Calculated properties

PBEsol on r²SCAN+rVV10 geometries predicts that a rutile TiO2/SnO2 (001) superlattice (1 and 3 cation planes in turn, stress-free, space group Cmmm, the ideal rutile cell's axes a ≤ b) (remark: not checked against measurements) has an a-axis Born effective charge averaged over the O atoms of -2.33 e, an average Born dynamical charge of O along b of -2.33 e and a ⟨Z*_cc⟩ of O of -2.61 e.
transition-state theory on rev-vdW-DF2//r²SCAN+rVV10 predicts that pentakis(dimethylamido)tantalum adsorbed on a full inhibitor layer of acetylacetone (enol) (bound by Hacac → C5H7O2* + ½ H2; 2.7 per nm²), less one molecule per cell, on clean W(110) surface (1.48 nm² supercell, gas pressure 10 Pa) (remark: not checked against measurements; with estimated vibrations) has a common logarithm of the fraction of sites occupied by the intact molecule at equilibrium at 250 °C, disregarding reactions of -8.0.
r2SCAN meta-GGA gives wurtzite GaN doped with 33.3% In on the cation sites ((0001) film, equibiaxial strain 0%, one SQS realization (Ga32In16N48), single polarization domain) (remark: the same calculation in r2SCAN+rVV10 missed its lab check) a piezoelectric strain coefficient d33,f of a clamped thin film, normal to the film plane of 2.82 pm/V.
r²SCAN-D4//ωB97X-D3(BJ) gives the electron-attachment-induced cleavage of vapor-phase ReO(OH) into neutral Re(OH) and the atomic oxygen anion (remark: not checked against measurements) a thermodynamic threshold (T = 0 K) of 5.65 eV.
LDA on r²SCAN+rVV10 geometries predicts that Ce in place of Hf at the 180° domain wall on (100) in polar orthorhombic (Pca21) Hf0.5Zr0.5O2 (with the tetragonal pattern reversed and the polar layers in register, cations ordered in planes that alternate along c, charge 0, defect at (0, 0, 0) of the non-polar parent's cell, one defect per 51 Å² of wall) (remark: not checked against measurements) has a defect energy offset between the two domains, magnitude of 0.002 eV.
r2SCAN meta-GGA gives a Zn atom (bonded to 4 O; 3.03 Å from the defect) at an O vacancy holding one H (charge +1; as H on metal; the missing O was bonded to 1 In, 1 Ga and 1 Zn; nearest metals Ga at 1.9 Å, Zn at 2.3 Å, In at 2.6 Å, Zn at 3.0 Å and In at 3.5 Å) in amorphous indium gallium zinc oxide with an atomic ratio of In:Ga:Zn = 4:2:3 (remark: such values missed their lab check; a learned potential made the glass) a C_Q(⁶⁷Zn) of 51.4 MHz and a η (EFG) of 0.35.
LC-ωPBE-D3(BJ)/SMD//B3LYP-D4 gives the hydrolysis of the Si–H bond of SiF3-H in water (associative pathway in pure water, 3 extra explicit H2O) (remark: this method missed its lab check; no saddle was found, so a constrained structure stands in for it; in ωB97M-V/SMD it lies below a neighboring minimum, so is no barrier from that side) a Gibbs free energy change at 25 °C from the separated reactants to transition state 1 (Si-O bond-forming step) of 24.3 kJ mol⁻¹.
LAK on r²SCAN geometries predicts that an O atom (bonded to 4 In; 2.81 Å from the defect) at interstitial H (charge -1; as a hydroxyl; nearest metals In at 2.4 Å, In at 2.4 Å, In at 2.5 Å, In at 2.9 Å and Ga at 3.0 Å) in amorphous In-Ga-Zn oxide (In:Ga:Zn = 4:1:1) (remark: such values missed their lab check; a learned potential made the glass; metals trap two of the electrons, and in HSE06 such forms are almost never as stable as charge +1; includes a lasting rearrangement of the glass) has a ¹⁷O quadrupole coupling constant (C_Q) of -2.20 MHz.
HSE06 on r²SCAN geometries gives an In atom (bonded to 5 O at 2.08 to 2.18 Å) in amorphous indium gallium zinc oxide with an atomic ratio of In:Ga:Zn = 2:1:1 (quenched, defect-free, sample ID 5) (remark: such values missed their lab check, which had only other elements; a learned potential made the glass) a ¹¹⁵In C_Q of 168 MHz.
r²SCAN+rVV10 predicts that the reaction C5H14NSi* + H2O → SiMe3(NMe2) + OH* at a full inhibitor layer of (dimethylamino)trimethylsilane (bound by SiMe3(NMe2) → SiC5H14N* + ½ H2; 1.8 per nm²) on clean Pt(111) surface (simulation cell cross-section 1.67 nm²) has a partial charge of the reacting C atom at the transition state from Bader analysis of -1.08 e, a partial charge of the reacting N atom at the transition state from Bader analysis of -1.33 e, a partial charge of the reacting O atom at the transition state from Bader analysis of -1.05 e and a partial charge of the reacting H atom at the transition state from Bader analysis of 0.40 e.
r²SCAN+rVV10 gives an isolated Bi atom on unsupported graphene with a divacancy whose rim has 4 C sites occupied by O (landing site, 70 atoms in the sheet supercell) a work function Φ from the vacuum level on the atom's side of 4.04 eV.
r²SCAN on r²SCAN+rVV10 geometries predicts that an N atom (in a molecule with no bond to the surface; bonded to 2 H and N; accepting 2 H bonds from O; one of 2 alike) of intact adsorbed N2H4 on amorphous SiO2 with 4.1 OH groups/nm² (coverage = 0.69/nm2) (remark: one small patch, and a learned potential made the glass; the surface is metastable, as it has a lower form) has a ground-state Bader charge of N of -0.79 e, a Bader charge on core-ionised N, counting the hole's positive charge of -0.91 e, an increase in the adsorbate's Bader electron population with the core hole (an overestimate of the charge transfer) of 0.12 and a range (max − min) of N 1s shifts over like atoms in the initial-state approximation of 0.08 eV.
transition-state theory on HSE06-D3(BJ)//r²SCAN+rVV10 (no better than guessing on published processes) gives the initial uptake of bis(2,4-dimethylpentadienyl)ruthenium with no inhibitor on native molybdenum oxide, modeled as amorphous MoO3 with 4.1 OH groups per nm², compared with amorphous SiO2 with 4.1 OH groups per nm² (precursor supplied at 10 Pa) (remark: r2SCAN+rVV10 missed its lab check on sticking probabilities; first steps on ideal surfaces, not a film's selectivity; one patch of a glass that a learned potential made; the slab has a lower form; this approach missed its lab check on selectivity; uptake on SiO2 is rough; uptake on oxidised Mo is rough) an orders of magnitude in uptake-rate ratio, oxidized Mo over SiO2, at 250 °C of -4.9 and an orders of magnitude in uptake-rate ratio, oxidized Mo over SiO2, at 350 °C of -4.7.
HSE06 hybrid DFT gives polar orthorhombic (Pca21) ZrO2 with Ga on 6.25% of the cation sites and F on 3.12% of the anion sites (stress-free, one quasi-random Zr30Ga2O62F2 cell) (remark: not checked against measurements) a calculated bandgap (counting any defect levels) of 5.65 eV.
r²SCAN with HSE06 band edges predicts that a boron-on-oxygen substitution in rutile SnO2 (remark: a further charge may be stable) has a highest stable charge state of 5 e and a lowest charge state that is stable of 2 e.
harmonic transition-state theory on optB88-vdW//rev-vdW-DF2 predicts that SiH3CH3* → CH3* + SiH3* on Ni-terminated δ-Ni2Si(100) (b < a < c) (remark: the same calculation in rev-vdW-DF2 missed its lab check on barriers; it probably has a faster way to split; an earlier saddle may be higher) has a base-10 logarithm of the forward reaction rate constant in s⁻¹ at 200 °C of 2.5, a base-10 logarithm of the forward reaction rate constant in s⁻¹ at 300 °C of 4.3, a base-10 logarithm of the forward reaction rate constant in s⁻¹ at 400 °C of 5.5, a log10 k_b (s⁻¹ per site, unit coverages) at 300 °C of 5.9 and a log₁₀ of the surface reaction probability per collision from the gas phase at 300 °C of 0.0.
r2SCAN meta-GGA predicts that an O atom (bonded to 1 In, 1 Ga and 1 Zn; 3.06 Å from the defect) at an O vacancy (charge 0; the missing O was bonded to 2 In and 2 Zn; nearest metals Zn at 1.7 Å, In at 1.8 Å, In at 2.0 Å, Zn at 2.4 Å and Zn at 3.1 Å) in amorphous indium gallium zinc oxide with an atomic ratio of In:Ga:Zn = 5:1:6 (remark: such values missed their lab check; a learned potential made the glass; the sign means little, as η is near 1) has a ¹⁷O quadrupole coupling constant (C_Q) of -3.62 MHz and a η (EFG) of 0.98.
LC-ωPBE-D3(BJ)/SMD//B3LYP-D4 gives the wet-etch step in which aqueous F⁻ breaks the W-O bond of the WO3 cluster model WO2(OH)-OWO2OH (3 additional explicit water molecules, 1 M etchant, pathway in which the metal first binds the incoming group) (remark: this method missed its lab check; includes the metal's uptake of water; the metal may hold too few waters; forms with a further bridge, which can be much lower, were left out) a ΔG(separated reactants → product complex) at 25 °C of -36.2 kJ mol⁻¹.
HSE06-D3//r²SCAN+rVV10 gives SiH2(NHtBu)2 adsorbed on Si(111), with one H on each top Si atom (undissociated, 0.65 molecules/nm²) (remark: not checked against measurements) an adsorption energy, defined as E(adsorbate/surface) − E(surface) − E(free adsorbate) of -0.63 eV.
B2GP-PLYP-D3(BJ)//ωB97X-D3(BJ) gives the reaction BCl(NH3)(g) + e⁻ → BCl⁺(g) + NH3(g) + 2e⁻ (remark: not checked against measurements) a thermodynamic threshold (T = 0 K) of 9.96 eV.
transition-state theory on PBEsol with r²SCAN+rVV10's prefactor predicts that a single Cu adatom on Cu(111) with Ni in a quarter of its top layer (remark: not checked against measurements; the added element's arrangement is assumed) has a site-to-site jump frequency per path along the easiest direction at 25 °C of 9.8e+08 s⁻¹, a site-to-site jump frequency per path along the easiest direction at 100 °C of 4.5e+09 s⁻¹, a site-to-site jump frequency per path along the easiest direction at 250 °C of 2.6e+10 s⁻¹ and a site-to-site jump frequency per path along the easiest direction at 400 °C of 6.7e+10 s⁻¹.
RPBE//r²SCAN+rVV10 gives the reaction EtOH → C2H5O* + H* (by C-H scission, with further changes of bonds; EtOH = ethanol) on clean C54-TiSi2(001) surface (simulation cell cross-section 1.57 nm²) (remark: r2SCAN+rVV10 missed its lab check on barriers; the slab has a lower form) an E_a from the adsorbed state of 1.48 eV and a TS energy relative to separated reactants of 0.98 eV.
vdW-DF2 gives adsorbed Cl2 on clean RuAl(110) (coverage 1.00 per nm², reacted: split into 2 × Cl (on Al and Ru), 1 Cl-Cl bond opened) (remark: the same calculation in r2SCAN+rVV10 missed its lab check) an energy of reactive adsorption from the gas phase, negative for exothermic adsorption of -4.09 eV.
r²SCAN ΔSCF gives a Zn atom (neighbours O at 2.00, 2.03, 2.05 and 2.23 Å; H at 1.79 Å; nearest metal In at 2.93 Å; 1.79 Å from the defect) at interstitial H (charge -1; as H on metal; nearest metals Zn at 1.8 Å, In at 1.9 Å, Zn at 2.5 Å, In at 3.4 Å and Zn at 3.5 Å) in amorphous InGaZnO4 (cooled at 3 K/ps) (remark: not checked against measurements; a learned potential made the glass; usually not the lowest form at this charge; includes a lasting rearrangement of the glass; without the cell's charged background, about 0.2 eV higher per unit of positive charge) a Zn 2p XPS binding energy shift vs. the mean over Zn atoms in the defect-free film of 0.12 eV.
CCSD(T)//ωB97X-D3(BJ) gives the gas-phase dissociation ClCN → CN + Cl (parent molecule: cyanogen chloride) (remark: not checked against measurements) a BDE(0 K) of 4.30 eV.
r²SCAN+rVV10 predicts that polar orthorhombic (Pca21) HfO2 with Ce on 6.25% of the cation sites ((001) film at 0% biaxial strain, one quasi-random Hf30Ce2O64 cell, uniform polarization reversal with the polar and spacer layers swapping roles) (remark: this method missed its lab check; real films switch at far lower fields) has an intrinsic E_c from the steepest slope of the path (forward) of 16.7 MV/cm and an intrinsic E_c from the steepest slope of the path (backward) of 16.7 MV/cm.
r²SCAN+rVV10 gives the reaction [C6H4N3]H* + Hf(NMe2)4 → [C6H4N3]Hf(NMe2)3* + HNMe2 (Hf(NMe2)4 = tetrakis(dimethylamido)hafnium) at a full inhibitor layer of benzotriazole (bound by benzotriazole → C6H5N3*; 1.9 per nm²) on clean Ru(0001) surface (simulation cell cross-section 1.57 nm²) (remark: not checked against measurements; a higher saddle may lie on the way) a TS energy relative to separated reactants of -0.93 eV and an E_a from the adsorbed state of 0.47 eV.
r²SCAN+rVV10 gives P42/nmc tetragonal Hf0.5Zr0.5O2 containing 6.25% cerium on the metal sites (epitaxially strained to the (111) plane of the polar phase at +3% biaxial strain, in its own lowest-energy orientation, single Hf15Zr15Ce2O64 SQS) (remark: the tetragonal cell is distorted, and is tetragonal only on average) a Ce effective coordination number of 7.1, a mean interatomic distance from Ce to its bonded neighbors of 2.294 Å, a Hf effective coordination number of 6.4, a mean interatomic distance from Hf to its bonded neighbors of 2.134 Å, a Zr effective coordination number of 6.3 and a mean interatomic distance from Zr to its bonded neighbors of 2.144 Å.
scalar-relativistic r²SCAN gives an isolated pair of neutral C and Pb atoms (lowest electronic state found, the interaction energy over the bare nuclei's repulsion) (remark: not checked against measurements) a φ(r = 0.2 Å) of 0.220, a φ(r = 0.25 Å) of 0.171, a φ(r = 0.3 Å) of 0.135, a φ(r = 0.35 Å) of 0.106, a φ(r = 0.4 Å) of 0.0854 and a φ(r = 0.45 Å) of 0.0695.
r²SCAN with HSE06 band edges + a polaron self-interaction correction predicts that a boron-on-zirconium substitution in monoclinic ZrO2 [P2_1/c, No. 14] (remark: such peaks were too low in GaN; this method missed its lab check on levels) has a luminescence peak if a centre of charge 0 captures an electron radiatively of 2.94 eV.
LC-ωPBE-D3(BJ)/SMD//B3LYP-D4 predicts that the reaction of H3PO4 with Ge(OH)3–OGe(OH)3 (model compound for GeO2) that cleaves the Ge–O linkage in aqueous solution (3 extra explicit H2O, [etchant] = 1 M, associative pathway) (remark: this method missed its lab check) has a relative Gibbs energy of the pre-reactive complex (25 °C, separated reactants as zero) of 5.8 kJ mol⁻¹, a Gibbs free energy change at 25 °C from the separated reactants to transition state 1 (Ge-O bond-forming step) of 24.9 kJ mol⁻¹, a free energy ΔG of the reaction intermediate referenced to infinitely separated reactants (adduct, 25 °C) of 20.0 kJ mol⁻¹, a relative Gibbs energy of TS2 (Ge-O cleavage and H transfer, 25 °C, separated reactants = 0) of 38.4 kJ mol⁻¹ and a ΔG(separated reactants → product complex) at 25 °C of 18.5 kJ mol⁻¹.
ωB97M-V without VV10//ωB97X-D3(BJ) predicts that gaseous Rh(PH3) (name: (phosphine)rhodium) (remark: not checked against measurements) has an average static electronic dipole polarizability of 10.2 Å3.